Q: What does r2SCAN+rVV10 give for Hf(OtBu)4 adsorbed on Si0.5Ge0.5(100)-(2×1), with one H on each dimer atom (coverage 0.41 per nm², intact) (remark: one random arrangement of the alloy)?
A: The minimum nonbonded Hf(ads)···H(surf) distance is 3.57 Å, the largest change in d(Hf–O) from the free to the adsorbed molecule is 0.038 Å and the largest change in d(C–O) from the free to the adsorbed molecule is 0.018 Å.

Task: estimate the r²SCAN result for an O atom (bonded to 2 In and 2 Ga; to 1 In and 2 Ga without the defect; 3.42 Å from the defect) at an O vacancy (charge 0; the missing O was bonded to 2 Ga and 1 Zn; nearest metals Ga at 0.9 Å, Ga at 2.0 Å, Zn at 2.2 Å, Zn at 2.9 Å and Ga at 3.2 Å) in amorphous multicomponent oxide with In, Ga and Zn cations in a mole ratio of 2:3:1 (remark: not checked against measurements; a learned potential made the glass; includes a lasting rearrangement of the glass; with the core hole its sign may differ).
Answer: initial-state chemical shift of the O 1s binding energy from its mean in the defect-free film 0.22 eV and change in the atom's initial-state O 1s binding energy on introducing the defect 0.15 eV

Q: What does RPBE on r2SCAN geometries give for Pt in solid solution in zirconium disilicide in Cmcm (rich limits set by the pure elements or spontaneous vacancies, ignoring other compounds) (remark: the same calculation in r2SCAN missed its lab check; this route is in doubt)?
A: The Zr-rich equilibrium activation enthalpy of diffusion via V_Zr, with its most stable site as the zero of energy is 10.14 eV and the Q (V_Zr mechanism, equilibrium, Si-rich, from the most stable site) is 5.99 eV.

Q: What does r²SCAN give for Re diffusion along the coincident-site Mo(110)/TiN(111) heterointerface (Ti-terminated TiN) (matched at 14:13 surface cells, rotated by 0.8°, TiN strained by 0.2% and -2.7%) (remark: this method missed its lab check; an idealized interface)?
A: The activation enthalpy of diffusion in the [-111] direction, including any defect formation enthalpy is 4.31 eV and the activation enthalpy of diffusion in the [1-12] direction, including any defect formation enthalpy is 4.31 eV.

Q: What does harmonic transition-state theory on rev-vdW-DF2 give for the reaction Al(CH3CH(CH2)CH3)2(EtCp)* → Al(CH3CH(CH2)CH3)2* + (EtCp)* on Al-terminated NiAl(100) (remark: this method missed its lab check on barriers; a bond is so stretched that an adsorbate may be little more than its pieces; an adsorbate's ring lies on the surface, and has nearly left its metal; the path may not begin at the reactant's pose; further bonds break past the saddle)?
A: The log₁₀ of the forward rate constant k_f (s⁻¹) at 200 °C is 6.4, the log₁₀ of the forward rate constant k_f (s⁻¹) at 300 °C is 7.5 and the log₁₀ of the forward rate constant k_f (s⁻¹) at 400 °C is 8.3.

Task: estimate the optB88-vdW//rev-vdW-DF2 result for the reaction 5 AlH3(N(CH3)3)(g) + ZrBr4(g) → ZrAl3(s) + 2 AlHBr2(g) + 5 N(CH3)3(g) + 13/2 H2(g) (remark: this method missed its lab check, putting depositions too far uphill).
Answer: reaction energy (electronic) 1.22 eV, Gibbs reaction energy at 200 °C, all gases at 1 bar each -3.51 eV, Gibbs reaction energy at 300 °C, all gases at 1 bar each -4.41 eV and Gibbs reaction energy at 400 °C, all gases at 1 bar each -5.33 eV

Q: What does RPBE give for grain boundary diffusion of Al along the Σ5 (310)[001] symmetric tilt grain boundary in fcc Ir (remark: the same calculation in r2SCAN missed its lab check)?
A: The segregation energy referenced to the solute's lowest-energy site in bulk Ir (negative values favor segregation) is -0.18 eV.

Q: What does r²SCAN give for an O atom (bonded to 2 In, 1 Ga and 1 Zn; 3.76 Å from the defect) at interstitial H (charge +1; as a hydroxyl; nearest metals In at 2.4 Å, Zn at 2.6 Å, In at 2.6 Å, In at 2.9 Å and Ga at 3.0 Å) in amorphous multicomponent oxide with In, Ga and Zn cations in a mole ratio of 3:1:1 (remark: not checked against measurements; a learned potential made the glass; without the cell's charged background, about 0.2 eV higher per unit of positive charge; with the core hole its sign may differ)?
A: The initial-state chemical shift of the O 1s binding energy from its mean in the defect-free film is -0.11 eV and the change in the atom's initial-state O 1s binding energy on introducing the defect is 0.04 eV.

Q: What does ωB97M-V//r2SCAN+rVV10 give for a neutral Sc atom on Ga's site in clean GaN(000-1)-2×2 with Ga adatoms (1.05 nm² cell) (remark: r2SCAN+rVV10 missed its lab check)?
A: The E_seg (layer 6 → adatom site), negative if favorable is -1.78 eV, the 6th-to-2nd-layer segregation energy, negative when segregation is favoured is -1.50 eV and the ΔE(6→4), negative when favorable is -0.06 eV.

Task: estimate the r2SCAN+rVV10//rev-vdW-DF2 result for the reaction RuCl(CO)2* → Ru(CO)2* + Cl* on Al/Ru-terminated RuAl(110) (remark: this method puts whole depositions too far uphill; the slab's lower magnetic state isn't used).
Answer: Δ_rE for separately adsorbed species -0.02 eV

Task: estimate the DD-r2SCAN result for a substitutional chlorine impurity at the nitrogen site (ClN) in w-aluminum nitride (net spin 1 μB at charge +1 and 0 μB at charge 0, in a metastable form at charge 0) (remark: such values missed their lab check).
Answer: vertical photoionization energy for electron emission from charge state 0 2.01 eV and vertical emission energy for recombination of a valence band hole with the defect in charge state 0 4.64 eV

Q: What does r2SCAN+rVV10 give for one Li atom on free-standing pristine graphene, at 2% biaxial tension (where it lands, in a periodic sheet of 72 atoms)?
A: The work function on the adatom side of the sheet is 3.13 eV.

Q: What does HSE06 ΔSCF give for an O atom (bonded to 2 Ga at 1.80 to 1.91 Å and 1 Zn at 1.95 Å; 2.7 Å from the defect's centre; 5.6 Å into the amorphous InGa3Zn2O8 from the other interface) at an O vacancy with added N (charge 0; spin moment 1 μB; 6.4 Å into the amorphous InGa3Zn2O8 from the interface) in a stack of a-HfO₂/a-InGa₃Zn₂O₈ stack (remark: atoms' shifts narrowly missed their lab check; one small model of the interface; the mean of any spin-split line)?
A: The ΔE_B(O 1s) referenced to the average line position inside the a-InGa₃Zn₂O₈ layer without the defect is -0.05 eV.

Task: estimate the HSE06 ΔSCF on r2SCAN+rVV10 geometries result for a C atom (bonded to 3 H and N; one of 2 alike) of intact adsorbed AlH3(NEtMe2) on hydroxylated α-Al2O3(0001), with 15.3 bridging OH per nm² (coverage 0.73 per nm²) (remark: its lab check passed, but had no case like this).
Answer: BE(C 1s) relative to E_vac of the surface prior to adsorption (single-line experimental calibration) 290.77 eV

Q: What does HSE06 give for Li on Zn's site next to Sn on Ga's site in InGaZnO4 in P2/m (Ga and Zn ordered in rows, charge +1, spin 1/2, about C1 symmetry, nucleus: Ga with 5 O at 1.85 to 2.12 Å, 1.97 Å from the atom with the most spin) (remark: the isotropic part lacks core polarization)?
A: The gallium-69 contact hyperfine constant is -65.3 MHz and the Ga-69 dipolar hyperfine constant A_dip (A∥ = A_iso + 2A_dip) is -1.06 MHz.

Q: What does r2SCAN+rVV10 give for a loss peak (mostly the O-H stretch of weakly hydrogen-bonded OH bonded to Si) in the infrared difference spectrum (after less before, reacting groups only, field normal to the surface, 20 cm-1 line width) of the step O-HfCl3* + iPrOH → O-HfCl2(OiPr)* + HCl (earlier: HfCl4 binds at O-H and loses Cl as HCl) on α-cristobalite SiO₂(101) slab bearing 4.9 single silanols (≡Si-OH) per square nanometer of surface (1.6 nm² cell) (remark: not checked against measurements; the product may have lower forms)?
A: The magnitude of the negative IR difference peak per cell, as the intensity of one line of equal height is 2.4 km/mol.